First-principles data

PBEsol run on Al2InYSc2N6 (space group P1) (remark: doubtful: it includes the strain energy of another functional's geometry) finished: energy of mixing from ScInAlN3 and ScYAlN3 in the Cc structure = 5.749 meV/atom